- the reaction SiH3I* → SiH2I* + H* on Si-terminated tetragonal WSi2(112): harmonic transition-state theory on RPBE//rev-vdW-DF2 (remark: DFT didn't follow the whole path; the reactant is unbound in this method, so this means little) log10 of the forward rate constant in s⁻¹ (200 °C) 9.2, log10 of the forward rate constant in s⁻¹ (300 °C) 9.7, log10 of the forward rate constant in s⁻¹ (400 °C) 10.1
- HCl* + * → Cl* + H* on Si-terminated Mo$_3$Si(110), with * a surface site: optB88-vdW//rev-vdW-DF2 (remark: not checked against measurements) reaction energy (each species adsorbed separately) -0.83 eV
- amorphous SiO2 with 4.1 OH per nm², reaction O-H* + HfCpCl3 → O-Hf(C5H5)Cl2* + HCl (HfCpCl3 = trichloro(cyclopentadienyl)hafnium) at a full inhibitor layer of acetic acid (bound by AcOH + OH* → C2H3O2* + H2O; 3.4 per nm²), less one molecule per cell,, 1.45 nm² cell: optB88-vdW//r²SCAN+rVV10 (remark: not checked against measurements; one patch of a glass that a learned potential made; the slab has a lower form) transition-state energy (relative to the separated reactants) -0.47 eV, activation barrier (from the adsorbed state) 0.55 eV, shift of the transition-state energy by the inhibitor (inhibited less uninhibited surface, each at its best site) 0.07 eV, reaction energy (from the separated reactants to the adsorbed products) -0.65 eV, reaction energy (from the separated reactants to the separated products) -0.29 eV
- solid Al(OtBu)3(C2H7N) (C2H7N has SMILES CNC), molecular crystal, SG P21/c, 4 f.u./primitive cell, hypothetical packing from the Ga analog, disordered structure modeled as ordered: rev-vdW-DF2 (remark: this method missed its lab check on differences between like compounds; this functional's sublimation energies depend on the pseudopotentials) static sublimation energy (no vibrations) 120.2 kJ/mol, sublimation enthalpy at 298 K (estimated as the static energy minus 2RT) 115.2 kJ/mol, energy to separate the crystal into unrelaxed molecules 142.3 kJ/mol, energy change of a free molecule on relaxing from its shape in the crystal -22.1 kJ/mol
- cubic carbon (C) (space group No. 227), biaxial tension, ε$_{xx}$ = ε$_{yy}$, σ$_{zz}$ = 0, z ⊥ (100): DFT-r2SCAN volume change (at 12% biaxial strain) 22.5 %, volume change (at 14% biaxial strain) 26.4 %, volume change (at 16% biaxial strain) 30.4 %, volume change (at 18% biaxial strain) 34.4 %, volume change (at 20% biaxial strain) 38.4 %, volume change (at 22% biaxial strain) 42.2 %
- a-In-Ga-Zn-O (In:Ga:Zn = 1:4:1) containing an H_i defect, average of all samples: DD-PBE0 (remark: a learned potential made the glass; not checked against measurements; some of its traps are shallow in r2SCAN, and may ionise in a larger cell) transition level below conduction band (+1/-1, between each charge's most stable site) 0.19 eV
- individual Ru atom on an uncovered GaAs(110) substrate, any adsorbate–surface reaction included: r²SCAN+rVV10 (remark: this method missed its lab check; it reacts with the surface, and a lower structure may well be missing) binding energy against the free atom (positive if bound) 4.19 eV
- ferroelectric t-PbTiO$_3$(001) (P4mm) between (001)-oriented platinum plates with no voltage across them, 17 cation planes thick, ending in TiO2, fcc Pt strained to fit the film, abrupt single-domain model, with Nb in place of all the outermost cations at its top interface, polarized toward the top interface, planes counted from the interface that the polarization points away from: r²SCAN+rVV10 (remark: not checked against measurements) out-of-plane polar cation-anion offset in cation plane 13 0.34 Å, out-of-plane polar cation-anion offset in cation plane 14 0.47 Å, out-of-plane polar cation-anion offset in cation plane 15 0.34 Å, out-of-plane polar cation-anion offset in cation plane 16 0.47 Å, out-of-plane polar cation-anion offset in cation plane 17 0.68 Å
- beta-trisilicon tetranitride, pair made of aluminum incorporated on the silicon sublattice and the hydrogen interstitial (Al$_\text{Si}$–H$_\text{i}$), -1 charge state, S = 1/2, symmetry close to Cs: DD-PBE0 on HSE06 geometries (remark: this charge is never the stable one) net spin on all the Al atoms 0.00 electrons, net spin on all the H atoms 0.80 electrons, net spin on all the N atoms 0.20 electrons, net spin on all the Si atoms 0.00 electrons
- shorted MIM capacitor with a wurtzite ZnO(0001) dielectric and Au(111) electrodes, 8-cation-layer film, fcc Au electrodes strained to the film's lattice, monodomain, sharp interfaces: PBEsol with a finer k-mesh on r²SCAN+rVV10 geometries (remark: the same calculation in r2SCAN+rVV10 missed its lab check; an electrode reconstructed; carriers spilled into the film in r2SCAN+rVV10, so barriers and fields reflect a pinned band edge, not the interface; includes any change in the interface's bonding) change in the electron barrier on polarization switching (pointing away from the electrode minus toward it) 0.44 eV
- Zr + Pd system (two neutral atoms in free space), unrestricted formalism, lowest electronic state obtained: scalar-relativistic r²SCAN expectation value of S² (1.3 Å apart) 2.01, expectation value of S² (1.4 Å apart) 2.01, expectation value of S² (1.5 Å apart) 2.01, expectation value of S² (1.6 Å apart) 2.01, expectation value of S² (1.8 Å apart) 2.02, expectation value of S² (2 Å apart) 2.02
- Al(CH$_2$CHCH$_2$)(C$_2$H$_5$)$_2$* → Al(C$_2$H$_5$)$_2$* + CH$_2$CHCH$_2$* on Al/Rh-terminated RhAl(110): rev-vdW-DF2 (remark: this method puts whole depositions too far uphill) reaction energy (each species adsorbed separately) -0.35 eV
- InGaZnO$_4$ (amorphous), O atom (bonded to 1 In and 2 Ga; 2.64 Å from the defect) at interstitial H (charge -1; as H on metal; nearest metals Zn at 1.6 Å, Zn at 1.7 Å, Ga at 2.5 Å, Ga at 2.8 Å and In at 3.5 Å): DFT-r2SCAN (remark: not checked against measurements; a learned potential made the glass; usually not the lowest form at this charge; includes a lasting rearrangement of the glass; without the cell's charged background, about 0.2 eV higher per unit of positive charge; with the core hole its sign may differ) initial-state O 1s binding-energy shift (relative to its element's mean in the defect-free film) 0.26 eV, initial-state O 1s binding-energy shift (relative to the same atom without the defect) -0.07 eV
- gaseous RuOBr, name: bromooxoruthenium: ωB97M-V//ωB97X-D3(BJ) (remark: a ground state's spin is unsure; lacks the spin-orbit correction) Ru 4d share of the orbital emptied by vertical ionization 43 %, O 2p share of the orbital emptied by vertical ionization 25 %, Ru 5s share of the orbital emptied by vertical ionization 21 %, Br 4p share of the orbital emptied by vertical ionization 7 %, share of the orbital emptied by vertical ionization that lies outside the free atoms' occupied shells 5 %, root-mean-square radius of the orbital emptied by vertical ionization 1.5 Å
- amorphous In-Ga-Zn oxide (In:Ga:Zn = 1:1:2), Zn atom (bonded to 3 O; to 4 O without the defect; 1.84 Å from the defect) at an O vacancy (charge 0; the missing O was bonded to 1 In and 2 Zn; nearest metals In at 1.8 Å, Zn at 1.8 Å, Zn at 2.2 Å, Zn at 2.8 Å and In at 3.4 Å): DFT-r2SCAN (remark: not checked against measurements; a learned potential made the glass; with the core hole its sign may differ) initial-state Zn 1s binding-energy shift (relative to its element's mean in the defect-free film) 0.65 eV, initial-state Zn 1s binding-energy shift (relative to the same atom without the defect) 0.65 eV
- hexagonal carborundum (SiC) (space group No. 186), scandium occupying the silicon site at a triple Shockley fault with (5,3) stacking on the (0001) plane, 4H polytype, Zhdanov stacking sequence running towards the silicon face, in the -1 charge state: r²SCAN (VASP) Bader charge of Sc (on the site nearest the fault plane) 1.7 e, shortest Sc-C distance (on the site nearest the fault plane) 2.102 Å, displacement of Sc off its site (on the site nearest the fault plane) 0.01 Å, Bader charge of Sc (far from the fault) 1.7 e, shortest Sc-C distance (far from the fault) 2.107 Å, displacement of Sc off its site (far from the fault) 0.07 Å
- SiHCH3 adsorbed on Co/Si-terminated CoSi2(110): rev-vdW-DF2 net Bader charge on the adsorbate 0.08 e, work function change on adsorption (one adsorbate per 1.21 nm²) -0.49 eV, highest harmonic wavenumber of the adsorbate 3040 cm-1
- W_Cu defect 3.7 Å below the Cu(110) surface: RPBE on rescaled rev-vdW-DF2 geometries (remark: the same calculation in rev-vdW-DF2 missed its lab check on pure metals) substitution energy (W taken from solid W, Cu returned to solid Cu) 2.08 eV
- hexagonal gallium(III) nitride (GaN) (space group No. 186), wurtzite, (10-11)[-12-10] shear, all other stress components relaxed: DFT-r2SCAN distance between the Ga-N neighbours that the load stretches most (at 35% shear strain) 2.092 Å
- 3-layer stack of α-In2Se3 (fourfold side down) in AbBcA CbBaC AbBcA stacking, stacking listed bottom to top, anions in uppercase: DFT (LDA) (remark: not checked against measurements; rough, as the gap is nearly or fully closed) valence band maximum relative to the vacuum above -6.485 eV, conduction band minimum relative to the vacuum above -6.565 eV
- bare RuAl(110), O atom (in O3Ru; bonded to Ru, and to Al and Ru of the surface) of reacted RuO4 (split into O2Ru (on Al and Ru) and 2 × O (on Al and Ru)), coverage 1.00 per nm²: PBEsol ΔSCF on r²SCAN+rVV10 geometries (remark: not checked against measurements; other products may be lower) core-level O 1s binding-energy shift (relative to O bonded to Ru in gaseous RuO4, after adding the adsorbate-free surface's work function) -4.38 eV
- o-ZrO$_2$ (Pca2₁, polar) with 4.69% of O sites vacant and uncompensated, σ = 0, Zr$_{32}$O$_{61}$ cell, uniform +P → tetragonal → −P switching: r²SCAN+rVV10 mean travel of the anions relative to the cations 0.635 Å, effective charge of an anion over its travel -1.98 e
- HCOOH + clean bixbyite Y$_2$O$_3$(111) system, not dissociated, surface concentration 0.52E14 cm-2: r²SCAN+rVV10 (remark: at best metastable, as a reacted form is lower in r2SCAN+rVV10) net Bader charge on the adsorbate -0.28 e, vacuum level shift on adsorption 0.18 eV
- (100) facet of HfF$_4$, reaction Hf(C2H5)3* + F* → Hf vacancy + HfF(C2H5)3(g) at a top Hf atom (originally bonded to 6 F), 1.52 nm² surface cell: HSE06-D3(BJ)//r²SCAN+rVV10 (remark: not checked against measurements) desorption energy of the etch product 2.61 eV
- dissociation of adsorbed SiHCl$_2$ into adsorbed SiHCl and Cl on W(110): rev-vdW-DF2 (remark: this method missed its lab check; the saddle is mainly another motion than the bond's breaking) activation barrier from the adsorbed reactant 0.02 eV
- metathesis reaction TaF$_5$ + SiH$_2$I$_2$ → TaF$_4$I + SiH$_2$FI in the gas phase: ωB97X-D3(BJ) reaction entropy at 298 K and 1 bar 13.3 J/(mol K), zero-point contribution to the reaction enthalpy 1.2 kJ/mol
- gaseous BF3(OH2), name: aquatrifluoroboron: ωB97M-V//ωB97X-D3(BJ) F 2p share of the orbital emptied by vertical ionization 75 %, O 2p share of the orbital emptied by vertical ionization 25 %, root-mean-square radius of the orbital emptied by vertical ionization 1.6 Å
- an adlayer of CHC on Ir(111), 1.03 nm² cell: rev-vdW-DF2 mean formation energy per adsorbate (1.0 per nm², against CH4(g) and H2(g)) 2.51 eV, mean formation energy per adsorbate (1.9 per nm², against CH4(g) and H2(g)) 2.59 eV, mean formation energy per adsorbate (2.9 per nm², against CH4(g) and H2(g)) 2.65 eV, mean formation energy per adsorbate (3.9 per nm², against CH4(g) and H2(g)) 2.70 eV
- TiI_ads + H_ads -> Ti_ads + HI_ads on Al$_3$Ti(110) (Al-terminated): r²SCAN+rVV10//rev-vdW-DF2 (remark: the same calculation in rev-vdW-DF2 missed its lab check; a lower minimum lies just before the saddle; the top lies below the separated reactants or products) activation barrier from the separately adsorbed reactants 2.39 eV
- hydroxylated monoclinic HfO2(-111), with 2.3 terminal OH and 2.3 bridging OH per nm², Mo atom (in Cl3MoO; bonded to O and 3 Cl, and to 2 O of the surface) of the adsorbed product of the step O-H* + MoOCl4 → O-MoOCl3* + HCl, coverage 0.76 per nm²: r²SCAN ΔSCF on r²SCAN+rVV10 geometries (remark: its lab check passed, but had no case like this; its calibration, in a metal, may not carry over; the product may have lower forms; less sure, as electrons probably drifted into a level that the hole pulls down; functionals disagree widely; less sure for a transition metal in a compound) core-level Mo 3d5/2 binding energy (from the vacuum level of the adsorbate-free surface, calibrated to one measured line) 237.51 eV
- initially clean Ru(0001) after adsorption of 11.9 S atoms per nm², reaction H2S(g) → S(surface) + H2(g), 0.76 nm² surface cell: RPBE//r²SCAN+rVV10 (remark: r2SCAN+rVV10 missed its lab check; a rebuilt layer, which a real surface needn't reach) mean reaction energy (from zero up to this coverage) -0.98 eV
- amorphous multicomponent oxide with In, Ga and Zn cations in a mole ratio of 2:2:1, Ga atom (bonded to 5 O; 3.76 Å from the defect) at interstitial H (charge -1; as H on metal; nearest metals Ga at 1.5 Å, Ga at 2.5 Å, In at 2.6 Å, In at 3.0 Å and In at 3.1 Å): LAK on r²SCAN geometries (remark: such values missed their lab check; a learned potential made the glass; usually not the lowest form at this charge; includes a lasting rearrangement of the glass) quadrupole coupling C_Q of ⁷¹Ga -20.9 MHz